Calculated properties

WSi2 (I4/mmm), N trapped at a vacancy of Si, N next to 1 Si and 4 W; r2SCAN; smallest ħω of the three localized N modes in a rigid host lattice: 55 meV; energy quantum of the second-highest of the three localised nitrogen vibrations with the host held fixed: 55 meV; highest vibrational mode energy ħω of N (host atoms fixed): 66 meV
trigonal Al3Ni2 (P-3m1, trigonal), N at an interstitial site, other low-energy N site, coordination shell 4 Al + 1 Ni, distance to nearest ideal Ni position 1.58 Å; r2SCAN; smallest ħω of the three localized N modes in a rigid host lattice: 62 meV; energy quantum of the second-highest of the three localised nitrogen vibrations with the host held fixed: 63 meV; highest vibrational mode energy ħω of N (host atoms fixed): 76 meV